{"compound": "Co₂C (cobalt carbide)", "space_group": "Pnnm", "method": "DFT-PBEsol", "electronic density of states near the Fermi level (within about 0.2 eV) [states/eV per atom]": 0.929}